Calculated properties

* dhcp elemental silver: PBEsol Debye temperature from elastic constants 234.6 K; vs measured: Ag (phase not stated): Debye temperature 225 K (low temperature limit)
* cubic double perovskite MgSr₂TeO₆: HSEsol calculated energy band gap 4.20 eV